DFT results

PBEsol on HSE06 geometries predicts that an N dangling bond (backed by three Ga) (charge 0; spin moment 1 μB; 1.2 Å into the GaN from the interface at the N face (000-1) of GaN; nearest its centre are N at 0.0 Å, Ga at 1.9 Å and Ga at 2.0 Å) in a stack of HfO2/GaN(0001) (remark: atoms' shifts narrowly missed their lab check; one small model of the interface) has a defect-induced initial-state ΔEB(Ga 2p) for one atom at a distance of 3.0 Å from the defect center of 0.01 eV, a defect-induced initial-state ΔEB(Hf 4f) for one atom at a distance of 3.1 Å from the defect center of -0.06 eV, a defect-induced initial-state ΔEB(N 1s) for one atom at a distance of 3.1 Å from the defect center of -0.02 eV, an initial-state contribution to the defect-induced N 1s binding-energy shift ΔEB, averaged over 5 atoms at a distance of 3.2 Å from the defect center of -0.03 eV and an initial-state contribution to the defect-induced O 1s binding-energy shift ΔEB, averaged over 2 atoms at a distance of 3.2 Å from the defect center of -0.07 eV.
PBEsol on HSE06 geometries predicts that a Ga dangling bond (backed by three N) with Ge in place of the Ga (charge 0; 0.6 Å into the GaN from the interface at the Ga face (0001) of GaN; nearest its centre are Ge at 0.0 Å, N at 2.0 Å and N at 2.0 Å) in a stack of Al2SiO5/GaN(0001) (remark: atoms' shifts narrowly missed their lab check; one small model of the interface) has a change in Ga 2p binding energy on introducing the defect (initial-state model, 2-atom average for the higher-valued of 2 kinds of site 3.4 Å from the defect centre) of 0.03 eV, an initial-state contribution to the defect-induced O 1s binding-energy shift ΔEB, averaged over 2 atoms at a distance of 3.5 Å from the defect center of 0.04 eV and a defect-induced initial-state ΔEB(N 1s) for one atom at a distance of 3.5 Å from the defect center of -0.04 eV.
PBEsol on HSE06 geometries gives Ga on As's site (charge 0; spin moment 2 μB; 4.9 Å into the Al0.25Ga0.75As from the interface; nearest its centre are Ga at 0.0 Å, Ga at 2.4 Å and Ga at 2.5 Å) in a stack of epitaxial Al0.25Ga0.75As constrained to the in-plane lattice of its GaAs(001) substrate (remark: atoms' shifts narrowly missed their lab check; one small model of the interface; the alloy is an ordered stand-in) a defect-induced initial-state ΔEB(Ga 2p) for one atom at a distance of 2.4 Å from the defect center of -0.48 eV, an initial-state contribution to the defect-induced Ga 2p binding-energy shift ΔEB, averaged over 2 atoms at a distance of 2.5 Å from the defect center of -0.16 eV, a defect-induced initial-state ΔEB(Al 2p) for one atom at a distance of 2.6 Å from the defect center of -0.20 eV, a defect-induced initial-state As 3d binding-energy shift averaged over 3 atoms 4.0 Å from the defect center (lower-valued of 2 site types at that distance) of -0.12 eV, a change in As 3d binding energy on introducing the defect (initial-state model, 6-atom average for the higher-valued of 2 kinds of site 4.0 Å from the defect centre) of 0.03 eV and an initial-state contribution to the defect-induced As 3d binding-energy shift ΔEB, averaged over 3 atoms at a distance of 4.1 Å from the defect center of -0.03 eV.
PBEsol on HSE06 geometries gives a Ga dangling bond (backed by three As) with added F (charge 0; 0.6 Å into the In0.5Ga0.5As from the interface; nearest its centre are F at 1.0 Å, Ga at 1.0 Å and As at 2.5 Å) in a stack of Al2O3/In0.5Ga0.5As(110) (remark: atoms' shifts narrowly missed their lab check; one small model of the interface; the alloy is an ordered stand-in) a defect-induced initial-state ΔEB(Ga 2p) for one atom at a distance of 1.0 Å from the defect center of 0.49 eV, a defect-induced initial-state ΔEB(As 3d) for one atom at a distance of 2.5 Å from the defect center of 0.04 eV, a defect-induced initial-state ΔEB(Al 2p) for one atom at a distance of 2.7 Å from the defect center of -0.15 eV, a defect-induced initial-state ΔEB(As 3d) for one atom at a distance of 2.9 Å from the defect center of 0.18 eV, a defect-induced initial-state ΔEB(As 3d) for one atom at a distance of 3.0 Å from the defect center of 0.13 eV and a defect-induced initial-state ΔEB(O 1s) for one atom at a distance of 3.2 Å from the defect center of -0.22 eV.
PBEsol on HSE06 geometries predicts that interstitial H (charge +1; 2.5 Å into the amorphous InGaZnO4 from the interface; nearest its centre are H at 0.0 Å, O at 1.0 Å and O at 1.7 Å) in a stack of amorphous SiO2 on amorphous InGaZnO4 (remark: atoms' shifts narrowly missed their lab check; one small model of the interface) has a defect-induced initial-state ΔEB(Ga 2p) for one atom at a distance of 3.3 Å from the defect center of 0.09 eV, a defect-induced initial-state ΔEB(O 1s) for one atom at a distance of 3.4 Å from the defect center of 0.13 eV, a defect-induced initial-state ΔEB(Ga 2p) for one atom at a distance of 3.5 Å from the defect center of 0.15 eV and a defect-induced initial-state ΔEB(O 1s) for one atom at a distance of 3.5 Å from the defect center of 0.16 eV.
PBEsol on HSE06 geometries predicts that an O vacancy (charge 0; 1.9 Å into the amorphous Al2O3 from the interface; nearest its centre are Ga at 1.8 Å, Al at 2.0 Å and Al at 2.3 Å) in a stack of amorphous Al2O3/amorphous InGa3Zn2O8 heterostructure (remark: atoms' shifts narrowly missed their lab check; one small model of the interface) has a defect-induced initial-state ΔEB(Ga 2p) for one atom at a distance of 1.8 Å from the defect center of -0.15 eV, a defect-induced initial-state ΔEB(Al 2p) for one atom at a distance of 2.0 Å from the defect center of 0.84 eV, a defect-induced initial-state ΔEB(Al 2p) for one atom at a distance of 2.3 Å from the defect center of 0.45 eV, a defect-induced initial-state ΔEB(O 1s) for one atom at a distance of 2.4 Å from the defect center of 0.38 eV, a defect-induced initial-state ΔEB(O 1s) for one atom at a distance of 2.6 Å from the defect center of 0.69 eV and a defect-induced initial-state ΔEB(O 1s) for one atom at a distance of 2.7 Å from the defect center of 0.48 eV.
PBEsol on HSE06 geometries predicts that an N vacancy (charge +3; 6.1 Å into the Al0.25Ga0.75N from the interface at the Ga face (0001) of GaN; nearest its centre are Ga at 2.4 Å, Ga at 2.4 Å and Ga at 2.4 Å) in a stack of epitaxial Al0.25Ga0.75N constrained to the in-plane lattice of its GaN(0001) substrate (remark: atoms' shifts narrowly missed their lab check; one small model of the interface; the alloy is an ordered stand-in) has an initial-state contribution to the defect-induced Ga 2p binding-energy shift ΔEB, averaged over 3 atoms at a distance of 2.4 Å from the defect center of 1.91 eV, a defect-induced initial-state ΔEB(Al 2p) for one atom at a distance of 2.7 Å from the defect center of 1.44 eV, an initial-state contribution to the defect-induced N 1s binding-energy shift ΔEB, averaged over 3 atoms at a distance of 3.1 Å from the defect center of 0.90 eV, a defect-induced initial-state N 1s binding-energy shift averaged over 6 atoms 3.2 Å from the defect center (lower-valued of 2 site types at that distance) of 1.22 eV, a change in N 1s binding energy on introducing the defect (initial-state model, 3-atom average for the higher-valued of 2 kinds of site 3.2 Å from the defect centre) of 1.29 eV and a defect-induced initial-state ΔEB(Al 2p) for one atom at a distance of 3.2 Å from the defect center of 1.18 eV.